Relaxed structures from a DFT study of a Si vacancy near the interface of SiO2 on the polar faces of 4H-SiC (model 3)

They can include metastable forms and reference structures, such as a clean host or a free molecule. Learned potentials proposed many of the starting structures, and made any amorphous part.

A periodic cell (C91H8O62Si118, charge -1, net moment 3 μB), relaxed in r2SCAN:
279
Lattice="11.0972 0 0 -0.4268 11.089 0 -0.2774 0.1456 26.3739" pbc="T T T"
C 4.116 4.511 0.608
C 3.263 7.499 0.581
C 0.029 0.067 0.749
C 8.024 0.804 0.672
C 5.021 1.542 0.701
C 10.122 3.028 0.733
C 7.129 3.78 0.68
C 1.147 5.236 0.747
C 5.5 9.66 0.673
C 1.951 2.2 0.755
C 9.291 5.982 0.791
C 6.306 6.723 0.759
C 0.325 8.187 0.792
C 8.503 8.994 0.819
C 2.407 10.425 0.84
Si 3.708 2.768 1.243
Si 9.765 1.279 1.282
Si 6.73 2.043 1.316
Si 0.719 3.514 1.345
Si 8.843 4.259 1.33
Si 5.843 4.997 1.312
Si 2.858 5.755 1.271
Si 5.004 7.955 1.301
Si 4.18 10.901 1.286
Si -0.111 6.471 1.375
Si 8.023 7.216 1.351
Si 2.021 8.672 1.376
Si 10.221 9.459 1.411
Si 7.167 10.198 1.369
Si 1.618 0.56 1.624
C 9.725 1.291 3.203
C 6.721 2.038 3.202
C 3.716 2.779 3.169
C 0.742 3.516 3.235
C 8.849 4.253 3.222
C 5.853 4.995 3.198
C 2.879 5.747 3.18
C 8.013 7.227 3.233
C 5.005 7.956 3.195
C 7.161 10.178 3.237
C 4.163 10.905 3.197
C -0.101 6.473 3.255
C 2.034 8.681 3.259
C 10.17 9.437 3.283
C 1.608 0.56 3.411
Si 8.434 2.524 3.846
Si 5.429 3.272 3.831
Si 2.453 4.019 3.843
Si 4.578 6.231 3.841
Si 6.296 0.312 3.853
Si 3.338 1.066 3.894
Si 0.307 1.811 3.917
Si 10.561 4.752 3.875
Si 7.568 5.488 3.852
Si 1.607 6.959 3.883
Si 9.724 7.707 3.892
Si 6.721 8.446 3.852
Si 3.738 9.184 3.865
Si 0.761 9.902 3.95
Si 8.876 10.666 3.879
C 6.299 0.309 5.741
C 8.433 2.525 5.741
C 5.435 3.271 5.729
C 2.459 4.023 5.745
C 7.568 5.486 5.748
C 4.585 6.235 5.734
C 6.727 8.442 5.737
C 3.324 1.067 5.778
C 0.318 1.809 5.794
C 10.569 4.754 5.768
C 1.611 6.968 5.771
C 9.723 7.702 5.782
C 3.74 9.192 5.752
C 0.756 9.918 5.813
C 8.87 10.661 5.766
Si 1.605 0.568 6.414
Si 9.711 1.298 6.395
Si 6.719 2.035 6.361
Si 3.734 2.797 6.394
Si 0.758 3.535 6.412
Si 8.858 4.255 6.375
Si 5.849 4.998 6.375
Si 2.89 5.751 6.405
Si -0.085 6.473 6.418
Si 8.007 7.211 6.383
Si 5.014 7.956 6.38
Si 2.045 8.688 6.423
Si 10.146 9.426 6.424
Si 7.157 10.161 6.376
Si 4.167 10.911 6.389
C 6.715 2.031 8.239
C 5.029 7.962 8.245
C 1.597 0.57 8.299
C 9.716 1.292 8.267
C 3.724 2.799 8.28
C 0.766 3.538 8.305
C 8.863 4.256 8.252
C 5.837 4.996 8.267
C 2.892 5.764 8.286
C -0.067 6.474 8.314
C 8.02 7.205 8.262
C 2.039 8.706 8.289
C 10.149 9.423 8.309
C 7.164 10.156 8.257
C 4.16 10.913 8.261
Si 10.987 0.06 8.941
Si 8.006 0.793 8.873
Si 4.995 1.553 8.883
Si 2.031 2.288 8.939
Si 10.145 3.015 8.89
Si 7.137 3.767 8.852
Si 9.314 5.984 8.899
Si 6.302 6.728 8.884
Si 8.444 8.92 8.928
Si 5.447 9.675 8.88
Si 2.453 10.418 8.916
Si 4.104 4.53 8.951
Si 1.238 5.26 8.978
Si 3.327 7.488 9.016
Si 0.351 8.205 8.966
C 7.993 0.771 10.744
C 7.11 3.766 10.712
C 4.979 1.55 10.763
C 2.023 2.268 10.844
C 10.133 2.994 10.766
C 9.362 5.967 10.778
C 6.315 6.715 10.752
C 8.45 8.898 10.836
C 5.432 9.668 10.755
C 2.449 10.422 10.802
C 3.971 4.564 10.89
C 1.353 5.231 10.922
C 0.352 8.201 10.876
C 10.545 11.143 10.851
Si 6.704 2.022 11.295
Si 8.856 4.248 11.317
Si 5.801 5.016 11.322
Si 4.907 7.918 11.32
Si 9.656 1.284 11.437
Si 0.737 3.498 11.436
Si 8.024 7.146 11.435
Si 7.135 10.122 11.386
Si 4.158 10.889 11.386
Si 1.594 0.537 11.451
Si 3.726 2.775 11.492
Si -0.02 6.465 11.482
Si 2.127 8.671 11.462
Si 10.153 9.418 11.522
C 2.753 5.277 11.624
C 6.697 1.979 13.107
C 8.882 4.237 13.137
C 5.843 4.97 13.132
C 2.834 5.599 13.194
C 4.988 7.853 13.239
C 1.59 0.566 13.339
C 0.68 3.485 13.309
C 7.116 10.087 13.262
C 4.172 10.862 13.273
C 9.593 1.278 13.37
C -0.077 6.464 13.394
C 8.017 7.093 13.358
C 2.057 8.704 13.436
C 3.777 2.753 13.458
C 10.14 9.441 13.486
Si 6.302 0.309 13.774
Si 4.569 6.109 13.771
Si 6.701 8.316 13.808
Si 3.348 0.999 13.919
Si 0.219 1.766 13.862
Si 8.263 2.638 13.869
Si 5.628 3.285 13.897
Si 10.491 4.735 13.885
Si 7.518 5.256 13.882
Si 1.659 6.947 13.94
Si 3.827 9.129 13.945
Si 2.369 3.88 14.019
Si 9.701 7.666 14.017
Si 8.755 10.63 13.998
Si 0.796 9.962 14.073
C 7.144 3.718 15.117
O 6.425 0.517 15.397
O 4.642 5.876 15.41
O 6.67 8.194 15.443
O 3.418 0.834 15.547
O 0.08 1.854 15.481
O 10.165 4.781 15.518
H 9.687 7.628 15.502
O 1.885 7.042 15.589
O 4.2 9.123 15.587
O 8.437 10.628 15.639
O 2.048 3.629 15.673
O 1.005 10.226 15.734
H 7.15 3.71 16.202
Si 7.084 11.042 16.45
Si 1.022 2.642 16.525
Si 5.517 8.688 16.463
Si 2.396 0.156 16.595
Si 4.633 5.974 17.014
Si 10.493 4.87 17.09
Si 1.863 6.718 17.173
O 1.709 1.439 17.349
O 6.276 9.88 17.272
O 0.519 5.937 17.434
O 7.894 1.132 17.473
O 0.039 3.448 17.532
O 5.166 7.451 17.451
O 3.13 5.801 17.551
O 5.47 4.79 17.719
O 2.75 10.535 17.811
O 9.309 5.447 18.046
O 1.828 7.857 18.334
Si 7.589 1.637 18.95
O 7.023 3.15 18.972
Si 5.712 4.081 19.148
Si 9.646 6.253 19.44
O 10.532 7.628 19.409
Si 2.599 10.522 19.417
O 4.465 3.162 19.629
O 6.519 0.664 19.7
Si 0.942 8.198 19.663
O 8.983 1.598 19.779
O 1.175 9.81 19.811
O 3.846 9.603 19.922
O 8.208 6.678 20.025
O 3.074 0.921 20.076
O 5.987 5.228 20.254
O 10.45 5.168 20.36
O 5.91 7.875 20.498
Si 3.849 2.171 20.765
Si 6.782 6.54 20.759
Si 4.798 8.924 21.038
O 1.415 7.599 21.11
Si 6.278 0.595 21.312
Si 9.048 1.688 21.385
O 5.028 1.542 21.686
O 2.918 3.036 21.759
O 9.413 3.188 21.819
Si 10.363 4.49 21.822
O 5.586 10.152 21.766
O 10.125 0.664 22.006
O 7.603 1.234 21.989
O 3.85 8.1 22.044
O 2.803 5.681 22.094
O 7.087 6.331 22.343
Si 2.49 7.263 22.277
O 0.695 4.132 22.461
Si 2.299 4.241 22.634
O 9.64 5.56 22.771
O 8.73 9.651 23.258
Si 8.242 5.989 23.413
Si 9.494 11.07 23.451
O 2.02 7.605 23.831
O -0.134 11.035 24.12
O 2.711 4.183 24.215
O 8.642 7.285 24.271
Si 8.046 8.749 24.418
O 9.022 0.847 24.467
O 7.773 4.913 24.496
O 6.439 8.631 24.519
O 5.28 4.153 24.612
O 7.13 2.441 24.666
O 3.952 9.125 24.678
O 5.956 11.115 24.665
O 4.066 6.415 24.753
Si 3.158 7.744 25.043
Si 3.914 4.833 25.117
Si 7.585 1.006 25.197
Si 6.756 3.89 25.205
Si 5.375 9.688 25.194
Si 0.814 0.407 25.571
O 1.355 1.982 25.706
O 8.54 9.431 25.788
O 1.739 10.563 25.787
H 4.75 1.673 25.976
H 9.879 3.2 26.009
H 0.814 5.374 26.022
H 6.051 6.864 26.038
H 9.05 6.14 26.076
H 0.045 8.343 26.068

A periodic cell (C91H8O62Si118, charge +2), relaxed in HSE06:
279
Lattice="11.0972 0 0 -0.4268 11.089 0 -0.2774 0.1456 26.3739" pbc="T T T"
C 4.123 4.492 0.623
C 3.28 7.481 0.603
C 8.04 0.786 0.688
C 5.034 1.523 0.719
C 10.137 3.01 0.748
C 7.139 3.762 0.692
C 5.511 9.645 0.697
C 0.044 0.052 0.767
C 1.963 2.178 0.767
C 1.16 5.218 0.767
C 9.303 5.968 0.806
C 6.318 6.708 0.78
C 0.34 8.17 0.813
C 8.519 8.974 0.827
C 2.415 10.409 0.851
Si 3.719 2.749 1.246
Si 9.779 1.26 1.285
Si 6.745 2.024 1.315
Si 8.854 4.241 1.325
Si 5.852 4.979 1.309
Si 2.872 5.738 1.275
Si 5.016 7.939 1.309
Si 4.191 10.881 1.292
Si 0.734 3.494 1.351
Si -0.098 6.454 1.381
Si 8.035 7.203 1.359
Si 2.036 8.654 1.385
Si 10.235 9.444 1.417
Si 7.182 10.178 1.372
Si 1.629 0.54 1.637
C 9.74 1.272 3.217
C 6.738 2.016 3.211
C 3.731 2.757 3.182
C 8.866 4.234 3.228
C 5.868 4.976 3.208
C 2.894 5.725 3.197
C 5.017 7.937 3.215
C 4.175 10.882 3.215
C 0.758 3.495 3.25
C -0.086 6.456 3.273
C 8.026 7.213 3.251
C 2.048 8.66 3.282
C 10.186 9.422 3.303
C 7.176 10.155 3.253
C 1.622 0.539 3.435
Si 6.311 0.29 3.845
Si 8.45 2.505 3.835
Si 5.448 3.249 3.814
Si 2.469 3.997 3.832
Si 7.588 5.471 3.834
Si 4.594 6.211 3.832
Si 3.354 1.044 3.89
Si 0.32 1.792 3.917
Si 10.576 4.733 3.865
Si 1.624 6.937 3.882
Si 9.737 7.693 3.887
Si 6.729 8.427 3.854
Si 3.751 9.163 3.866
Si 8.888 10.648 3.878
Si 0.777 9.88 3.955
C 6.311 0.284 5.745
C 8.452 2.508 5.741
C 5.459 3.247 5.723
C 7.597 5.471 5.74
C 4.603 6.207 5.742
C 3.342 1.041 5.789
C 0.335 1.791 5.81
C 2.479 3.993 5.751
C 10.59 4.738 5.768
C 1.634 6.938 5.795
C 9.737 7.69 5.789
C 6.726 8.419 5.762
C 3.748 9.165 5.771
C 0.775 9.894 5.84
C 8.878 10.644 5.779
Si 6.741 2.009 6.333
Si 8.882 4.237 6.346
Si 5.888 4.973 6.32
Si 1.622 0.551 6.406
Si 9.724 1.282 6.384
Si 3.762 2.769 6.356
Si 0.774 3.521 6.395
Si 2.915 5.703 6.375
Si -0.078 6.459 6.396
Si 8.022 7.196 6.364
Si 5.015 7.928 6.377
Si 2.055 8.661 6.421
Si 10.153 9.414 6.415
Si 7.164 10.142 6.37
Si 4.185 10.885 6.377
C 6.74 2.002 8.222
C 8.9 4.245 8.236
C 5.913 4.975 8.226
C 1.618 0.557 8.311
C 9.729 1.283 8.268
C 3.763 2.761 8.27
C 0.788 3.537 8.313
C 2.934 5.687 8.315
C -0.061 6.473 8.306
C 8.03 7.199 8.258
C 4.995 7.914 8.29
C 2.044 8.659 8.33
C 10.15 9.424 8.315
C 7.158 10.13 8.268
C 4.171 10.877 8.266
Si 5.033 1.511 8.849
Si 7.197 3.725 8.802
Si 4.237 4.459 8.84
Si 6.321 6.712 8.845
Si 10.996 0.064 8.932
Si 8.023 0.77 8.859
Si 2.056 2.287 8.909
Si 10.168 3.005 8.871
Si 1.231 5.269 8.947
Si 9.319 5.975 8.872
Si 8.447 8.915 8.918
Si 5.443 9.641 8.882
Si 2.466 10.397 8.911
Si 3.285 7.398 8.957
Si 0.325 8.204 8.951
C 8.011 0.754 10.739
C 5.017 1.52 10.731
C 7.18 3.719 10.662
C 6.276 6.68 10.718
C -0.114 0.087 10.849
C 2.078 2.343 10.815
C 10.183 3.023 10.751
C 9.333 5.979 10.763
C 8.436 8.897 10.835
C 5.401 9.605 10.769
C 2.452 10.406 10.808
C 1.364 5.362 10.912
C 3.174 7.237 10.929
C 0.307 8.234 10.877
Si 5.886 4.926 11.209
Si 6.74 1.997 11.277
Si 8.886 4.245 11.292
Si 1.601 0.579 11.442
Si 9.673 1.31 11.444
Si 3.795 2.719 11.449
Si 0.769 3.569 11.428
Si 8.007 7.153 11.426
Si 4.967 7.864 11.403
Si 7.13 10.118 11.39
Si 4.164 10.876 11.39
Si -0.115 6.537 11.508
Si 1.988 8.729 11.516
Si 10.12 9.463 11.527
C 2.511 6.035 11.612
C 5.76 4.974 13.011
C 6.686 2.003 13.083
C 8.859 4.269 13.099
C 2.775 5.771 13.102
C 1.579 0.637 13.315
C 0.657 3.552 13.271
C 7.983 7.111 13.334
C 4.989 7.897 13.252
C 7.109 10.112 13.26
C 4.168 10.911 13.259
C 9.584 1.327 13.381
C 3.772 2.837 13.372
C -0.103 6.515 13.416
C 2.041 8.785 13.412
C 10.126 9.485 13.483
Si 4.545 6.158 13.738
Si 6.304 0.341 13.782
Si 5.612 3.319 13.849
Si 7.474 5.282 13.807
Si 6.702 8.354 13.833
Si 3.336 1.054 13.89
Si 0.21 1.838 13.861
Si 8.239 2.682 13.855
Si 2.341 3.973 13.916
Si 10.445 4.774 13.892
Si 1.609 7.079 14.003
Si 9.658 7.712 14.028
Si 3.825 9.194 13.953
Si 8.742 10.674 14.011
Si 0.774 10.053 14.08
C 7.084 3.788 15.049
O 4.591 5.814 15.339
O 6.441 0.552 15.39
O 6.651 8.181 15.444
O 3.433 0.907 15.503
O 0.12 1.988 15.467
O 10.061 4.762 15.494
H 9.61 7.677 15.504
O 2.1 3.751 15.553
O 1.985 7.226 15.581
O 4.212 9.184 15.559
O 8.422 10.639 15.632
O 1.013 10.332 15.705
H 7.073 3.823 16.133
Si 1.097 2.787 16.481
Si 5.495 8.691 16.462
Si 7.077 11.057 16.468
Si 2.415 0.255 16.59
Si 4.554 5.939 16.968
Si 10.474 4.977 17.052
O 0.388 6.19 17.138
Si 1.835 6.805 17.162
O 1.783 1.584 17.29
O 6.26 9.879 17.251
O 5.071 7.43 17.369
O 7.899 1.138 17.473
O 0.191 3.649 17.49
O 3.031 5.774 17.454
O 5.393 4.776 17.676
O 2.709 10.593 17.798
O 9.325 5.472 18.064
O 1.844 7.835 18.396
O 6.999 3.167 18.899
Si 7.582 1.663 18.952
Si 5.689 4.088 19.122
O 10.54 7.63 19.413
Si 2.586 10.549 19.423
Si 9.63 6.276 19.477
O 4.453 3.174 19.618
O 6.51 0.693 19.685
Si 0.932 8.216 19.709
O 8.973 1.627 19.773
O 1.166 9.827 19.797
O 3.834 9.621 19.892
O 8.187 6.72 20.013
O 3.058 0.947 20.066
O 5.988 5.252 20.192
O 10.423 5.182 20.377
O 5.874 7.879 20.486
Si 6.762 6.556 20.747
Si 3.839 2.192 20.765
Si 4.777 8.944 21.025
O 1.388 7.633 21.154
Si 6.27 0.612 21.299
Si 9.05 1.681 21.384
O 5.02 1.556 21.67
O 5.574 10.169 21.736
O 2.917 3.064 21.753
O 9.439 3.167 21.82
Si 10.357 4.484 21.835
O 10.111 0.639 22.002
O 7.597 1.242 21.974
O 3.822 8.142 22.039
O 2.8 5.706 22.101
O 7.073 6.32 22.322
Si 2.484 7.283 22.297
O 0.697 4.156 22.46
Si 2.297 4.263 22.632
O 9.611 5.531 22.786
O 8.772 9.627 23.283
Si 8.215 5.978 23.407
Si 9.51 11.057 23.453
O 2.039 7.599 23.861
O -0.118 11.053 24.127
O 2.704 4.195 24.215
O 8.63 7.262 24.273
Si 8.072 8.735 24.433
O 9.028 0.81 24.482
O 7.725 4.927 24.504
O 6.466 8.643 24.548
O 5.262 4.093 24.641
O 7.167 2.434 24.685
O 3.971 9.107 24.711
O 5.948 11.119 24.7
O 4.089 6.396 24.785
Si 3.913 4.813 25.119
Si 3.182 7.725 25.056
Si 7.597 0.991 25.203
Si 6.751 3.872 25.207
Si 5.39 9.682 25.21
Si 0.83 0.399 25.579
O 1.374 1.966 25.745
O 8.575 9.386 25.819
O 1.746 10.552 25.821
H 4.762 1.65 25.995
H 9.898 3.177 26.024
H 0.828 5.355 26.043
H 9.054 6.138 26.089
H 6.063 6.859 26.059
H 0.062 8.327 26.09

A periodic cell (C91H8O62Si118, charge +1, net moment 1 μB), relaxed in HSE06:
279
Lattice="11.0972 0 0 -0.4268 11.089 0 -0.2774 0.1456 26.3739" pbc="T T T"
C 4.124 4.492 0.622
C 3.282 7.48 0.603
C 8.041 0.786 0.686
C 5.035 1.522 0.718
C 10.139 3.01 0.746
C 7.14 3.762 0.69
C 5.513 9.644 0.696
C 0.046 0.051 0.765
C 1.965 2.178 0.766
C 1.162 5.217 0.766
C 9.306 5.967 0.804
C 6.32 6.708 0.778
C 0.343 8.169 0.812
C 8.522 8.974 0.825
C 2.417 10.408 0.849
Si 3.72 2.748 1.25
Si 9.781 1.26 1.287
Si 6.746 2.024 1.318
Si 8.857 4.24 1.327
Si 5.853 4.979 1.312
Si 2.874 5.737 1.279
Si 5.018 7.938 1.312
Si 4.193 10.881 1.295
Si 0.736 3.494 1.354
Si -0.095 6.453 1.384
Si 8.038 7.203 1.36
Si 2.038 8.653 1.389
Si 10.238 9.443 1.42
Si 7.185 10.178 1.374
Si 1.632 0.539 1.638
C 9.742 1.271 3.214
C 6.739 2.015 3.209
C 3.733 2.757 3.18
C 0.76 3.494 3.249
C 8.868 4.233 3.225
C 5.87 4.976 3.206
C 2.896 5.725 3.196
C 8.029 7.213 3.247
C 5.018 7.936 3.213
C 7.178 10.155 3.25
C 4.177 10.882 3.213
C -0.083 6.455 3.272
C 2.05 8.658 3.281
C 10.189 9.421 3.301
C 1.625 0.538 3.432
Si 6.312 0.29 3.847
Si 8.453 2.504 3.837
Si 5.449 3.249 3.818
Si 2.472 3.997 3.839
Si 7.59 5.471 3.836
Si 4.595 6.21 3.838
Si 3.356 1.044 3.894
Si 0.323 1.791 3.919
Si 10.579 4.732 3.869
Si 1.626 6.935 3.889
Si 9.74 7.691 3.891
Si 6.732 8.426 3.856
Si 3.753 9.162 3.87
Si 8.89 10.647 3.88
Si 0.78 9.879 3.959
C 6.313 0.284 5.742
C 8.453 2.507 5.737
C 5.461 3.247 5.721
C 7.599 5.47 5.734
C 4.604 6.206 5.742
C 3.345 1.043 5.787
C 0.337 1.789 5.805
C 2.482 3.994 5.752
C 10.593 4.737 5.765
C 1.637 6.936 5.796
C 9.74 7.689 5.786
C 6.729 8.419 5.756
C 3.75 9.165 5.769
C 0.778 9.893 5.838
C 8.881 10.642 5.775
Si 6.742 2.009 6.336
Si 8.885 4.238 6.349
Si 5.89 4.974 6.326
Si 1.625 0.55 6.41
Si 9.727 1.281 6.385
Si 3.765 2.772 6.368
Si 0.776 3.519 6.4
Si 2.918 5.702 6.397
Si -0.074 6.457 6.406
Si 8.024 7.196 6.365
Si 5.017 7.927 6.381
Si 2.058 8.659 6.43
Si 10.156 9.412 6.419
Si 7.166 10.141 6.371
Si 4.185 10.884 6.381
C 6.741 2.001 8.219
C 8.902 4.244 8.23
C 5.918 4.976 8.218
C 1.62 0.556 8.307
C 9.73 1.281 8.264
C 3.767 2.765 8.272
C 0.789 3.532 8.305
C 2.937 5.685 8.327
C -0.059 6.468 8.304
C 8.032 7.2 8.251
C 4.999 7.915 8.282
C 2.049 8.656 8.329
C 10.153 9.422 8.312
C 7.16 10.13 8.263
C 4.172 10.877 8.264
Si 7.199 3.727 8.8
Si 6.323 6.713 8.843
Si 10.998 0.061 8.932
Si 8.024 0.769 8.857
Si 5.031 1.512 8.851
Si 2.058 2.288 8.911
Si 10.171 3.005 8.871
Si 4.248 4.462 8.883
Si 9.319 5.976 8.876
Si 8.449 8.913 8.918
Si 5.444 9.639 8.882
Si 2.465 10.395 8.917
Si 1.232 5.258 8.974
Si 3.294 7.396 8.982
Si 0.33 8.199 8.959
C 8.01 0.753 10.733
C 5.015 1.521 10.731
C 10.18 3.022 10.747
C 7.179 3.719 10.657
C 6.275 6.682 10.712
C -0.116 0.086 10.844
C 2.074 2.341 10.814
C 9.316 5.985 10.757
C 8.434 8.898 10.829
C 5.402 9.606 10.765
C 2.445 10.411 10.808
C 1.308 5.358 10.912
C 3.178 7.279 10.929
C 0.306 8.232 10.875
Si 5.869 4.926 11.186
Si 6.739 1.999 11.271
Si 8.886 4.251 11.285
Si 1.603 0.575 11.437
Si 9.672 1.312 11.435
Si 0.77 3.584 11.417
Si 8.001 7.148 11.416
Si 4.954 7.858 11.391
Si 7.129 10.117 11.384
Si 4.158 10.871 11.386
Si 3.78 2.704 11.457
Si -0.101 6.513 11.489
Si 2.009 8.705 11.506
Si 10.126 9.454 11.521
C 2.524 6.014 11.628
C 5.756 4.965 12.995
C 6.689 1.999 13.075
C 8.864 4.269 13.096
C 2.766 5.769 13.182
C 4.988 7.886 13.246
C 1.578 0.63 13.31
C 0.664 3.552 13.269
C 7.978 7.109 13.325
C 7.109 10.111 13.254
C 4.167 10.903 13.257
C 9.585 1.326 13.37
C 3.769 2.828 13.373
C -0.11 6.518 13.406
C 2.04 8.776 13.415
C 10.123 9.483 13.477
Si 4.534 6.141 13.74
Si 6.302 0.337 13.77
Si 0.214 1.838 13.847
Si 8.241 2.682 13.843
Si 5.612 3.315 13.835
Si 7.469 5.28 13.787
Si 6.697 8.349 13.82
Si 3.333 1.046 13.885
Si 2.348 3.987 13.926
Si 10.456 4.784 13.881
Si 3.82 9.18 13.945
Si 1.615 7.055 14.004
Si 9.659 7.705 14.013
Si 8.744 10.673 13.998
Si 0.776 10.039 14.069
C 7.082 3.788 15.036
O 6.435 0.554 15.381
O 4.644 5.833 15.352
O 6.664 8.2 15.437
O 3.429 0.9 15.501
O 0.114 1.967 15.456
O 10.089 4.785 15.495
H 9.602 7.677 15.491
O 2.09 3.739 15.567
O 1.905 7.258 15.613
O 4.212 9.174 15.558
O 8.425 10.653 15.625
O 1.004 10.327 15.702
H 7.071 3.829 16.119
Si 1.082 2.768 16.473
Si 5.506 8.7 16.453
Si 7.077 11.066 16.452
Si 2.405 0.246 16.579
Si 4.583 5.962 16.97
Si 10.476 4.957 17.059
Si 1.836 6.811 17.175
O 6.265 9.893 17.247
O 1.77 1.569 17.29
O 0.423 6.126 17.253
O 5.109 7.447 17.386
O 7.891 1.149 17.464
O 0.147 3.599 17.489
O 3.061 5.808 17.454
O 5.409 4.792 17.691
O 2.7 10.589 17.797
O 9.312 5.469 18.057
O 1.845 7.845 18.414
Si 7.58 1.662 18.944
O 7.002 3.169 18.919
Si 5.692 4.094 19.128
O 10.529 7.64 19.422
Si 2.578 10.55 19.416
Si 9.627 6.277 19.461
O 4.453 3.178 19.618
O 6.509 0.692 19.682
Si 0.924 8.221 19.714
O 8.972 1.615 19.768
O 1.16 9.833 19.811
O 3.83 9.628 19.894
O 8.185 6.718 20.009
O 3.056 0.949 20.065
O 5.986 5.249 20.212
O 10.419 5.186 20.372
O 5.872 7.88 20.489
Si 6.763 6.558 20.747
Si 3.838 2.193 20.759
Si 4.773 8.946 21.021
O 1.375 7.64 21.166
Si 6.268 0.613 21.294
Si 9.049 1.677 21.377
O 5.02 1.558 21.667
O 5.573 10.17 21.735
O 2.919 3.066 21.752
O 9.441 3.165 21.809
Si 10.356 4.485 21.825
O 10.111 0.639 22.001
O 7.596 1.241 21.97
O 3.817 8.145 22.036
O 2.796 5.71 22.099
O 7.076 6.331 22.324
Si 2.479 7.287 22.299
O 0.696 4.157 22.453
Si 2.296 4.266 22.629
O 9.609 5.523 22.785
O 8.775 9.627 23.282
Si 8.216 5.98 23.407
Si 9.511 11.059 23.453
O 2.04 7.601 23.865
O -0.118 11.056 24.127
O 2.704 4.196 24.212
O 8.637 7.263 24.27
Si 8.075 8.735 24.433
O 9.026 0.812 24.478
O 7.72 4.929 24.501
O 6.47 8.643 24.545
O 5.261 4.091 24.639
O 7.167 2.434 24.683
O 3.976 9.104 24.708
O 5.951 11.117 24.698
O 4.088 6.394 24.781
Si 3.912 4.812 25.121
Si 3.184 7.724 25.06
Si 7.597 0.992 25.205
Si 6.75 3.872 25.209
Si 5.393 9.68 25.212
Si 0.831 0.398 25.581
O 1.376 1.966 25.742
O 8.577 9.387 25.817
O 1.748 10.551 25.817
H 4.763 1.65 25.994
H 9.902 3.177 26.023
H 0.83 5.355 26.042
H 9.06 6.136 26.088
H 6.063 6.857 26.057
H 0.065 8.326 26.089
